DFT results

We ran HSE06 on a Sb_{Hf} center in ZrHfO4 (Pc, no. 7) (total magnetic moment 1 μB for q = -2 and 0 μB for q = -3, metastable configuration at q = -3) (remark: one charge is never the lowest (negative U); the same atoms are lower as another defect) and found that its (-2/-3) level relative to the valence band maximum is 4.95 eV and its (-2/-3) level's depth below the conduction band minimum is 0.67 eV.
When the reaction Al (adatom) + Ga (top layer) → Al (top layer) + Ga (adatom) (incorporation of an adatom) on bare GaP(110) surface (lateral cell area of 1.25 nm²) is calculated with r2SCAN+rVV10, the average Al adatom–substrate bond length is 2.62 Å and the ⟨r⟩ of the Al–host bonds with Al embedded in the topmost layer is 2.33 Å.
When an ordered monolayer of the aminosilane C10H17NSi (O-H* + R-SiMe2(NMe2) → O-SiMe2R* + HNMe2, R = phenyl) on (0001) face of 4H-SiC fully covered with OH, one on each surface Si atom is calculated with rev-vdW-DF2 (remark: this kind of calculation missed its lab check; on the hexagonally stacked one of this polytype's two terraces; at one density or more, the reference surface relaxed to a lower form), the most stable coverage by energy per molecule (among 2.04, 2.44 and 3.05) is 2.04 molecules/nm².
When the reaction CH3* + H* → CH4(g) (recombinative desorption) at two bonded surface atoms (Ga-CH3 and Bi-H) on otherwise clean GaAs(110) surface (lateral cell area of 1.35 nm²) is calculated with r2SCAN+rVV10, the d(C–H) at the TS (bond formed) is 1.62 Å, the d(Ga–C) at the TS (bond cleaved) is 2.14 Å, the d(Bi–H) at the TS (bond cleaved) is 2.13 Å and the minimum possible magnitude of the imaginary frequency at the saddle point is 1054 cm⁻¹.
We ran transition-state theory with Eckart tunneling on r2SCAN-D4//ωB97X-D3(BJ) on gas-phase silyl group transfer between SiH3N(CH3)2 and Si2Cl6 producing CH3N(CH3)SiH2SiCl3 and SiHCl3 (remark: not checked against measurements) and found that its log10 of the high-pressure-limit rate constant (cm³ molecule⁻¹ s⁻¹) at 100 °C is -42.9, its log10 of the high-pressure-limit rate constant (cm³ molecule⁻¹ s⁻¹) at 200 °C is -37.1, its log10 of the high-pressure-limit rate constant (cm³ molecule⁻¹ s⁻¹) at 300 °C is -33.3 and its log10 of the high-pressure-limit rate constant (cm³ molecule⁻¹ s⁻¹) at 400 °C is -30.6.
We ran r2SCAN on Ti migration by the vacancy mechanism in NbB2 (P6/mmm) (on Nb's site, paired with a vacancy of Nb) and found that its Bader charge on Ti at the saddle point is 1.43 e, its m_Ti at the TS is 0 Bohr magnetons, its relaxation volume at the saddle point is 0.4 Å³, its shortest Ti-B interatomic distance at the saddle point is 2.34 Å and its shortest Ti-Nb interatomic distance at the saddle point is 2.63 Å.
When a Nb_{Hf}-N_{i} pair in monoclinic HfO2 (P21/c, no. 14) (charge state +2) is calculated with r2SCAN (remark: such values missed their lab check), the ΔEB(O 1s) w.r.t. perfect bulk (initial-state approx., 1 atom, 2.9 Å from defect center) is 0.90 eV, the initial-state O 1s core-level binding-energy shift relative to the perfect crystal (single atom 3.1 Å from the defect center, lower value of the 2 inequivalent sites at that distance) is 0.29 eV, the initial-state O 1s core-level binding energy shift relative to the pristine crystal for an atom 3.1 Å from the defect center (higher value of 2 inequivalent site types at that distance) is 0.37 eV, the ΔEB(O 1s) w.r.t. perfect bulk (initial-state approx., 1 atom, 3.5 Å from defect center) is 0.45 eV and the ΔEB(O 1s) w.r.t. perfect bulk (initial-state approx., 1 atom, 3.7 Å from defect center) is 0.29 eV.
When one Ne atom in amorphous InGaZnO4 is calculated with r2SCAN+rVV10 (remark: not checked against measurements; a learned potential made the glass), the E_sol (most stable site, vs. free gas, < 0 if bound, median of 5 cells) is 0.47 eV and the zero-point-corrected solution energy at the lowest-energy site (gas-phase reference, negative when bound, median over 5 cells) is 0.50 eV.
When an Ag_{B} center in TaB2 (P6/mmm, no. 191) is calculated with optB86b-vdW on r2SCAN geometries (remark: not checked against measurements), the heat of solution of silver (references: bulk Ag and bulk B) is 4.66 eV.
We ran HSE06 on a Tc_{Zr} center in monoclinic ZrO2 (P21/c, no. 14) (charge +2, spin 1/2, about C1 symmetry, nucleus: Zr with 7 O at 2.04 to 2.27 Å, 3.44 Å from the atom with the most spin) (remark: not checked against measurements) and found that its quadrupolar coupling constant of ⁹¹Zr is -32.4 MHz and its EFG asymmetry parameter η is 0.63.
When the aqueous cleavage of the In-O bond of In(OH)2(H2O)-OGa(OH)2(H2O) (a cluster model of an oxide of In, Ga, Zn or Sn, such as IGZO or ITO) by H2O2 (keeping its O-O bond) (3 further explicit waters, etchant at 1 mol/L, a path on which the metal first binds the new group) is calculated with r2SCAN-D4/SMD//B3LYP-D4 (remark: this method missed its lab check; includes the metal's uptake of water; the metal may hold too few waters; forms with a further bridge, which can be much lower, were left out), the reactant-complex free energy at 25 °C, referenced to the free reactants is -59.1 kJ/mol and the G_rel of the 3rd TS (In-O bond-breaking step, T = 25 °C, zero at isolated reactants) is -21.9 kJ/mol.
When a Ga atom (bonded to 4 O; 3.16 Å from the defect) at an O vacancy (charge 0; the missing O was bonded to 2 Ga; nearest metals Ga at 1.7 Å, Ga at 1.7 Å, Zn at 2.7 Å, Ga at 2.9 Å and Zn at 3.1 Å) in In-Ga-Zn oxide (amorphous, 1:4:1 metal atomic ratio) is calculated with LAK on r2SCAN geometries (remark: such values missed their lab check; a learned potential made the glass), the C_Q(⁷¹Ga) is -22.1 MHz.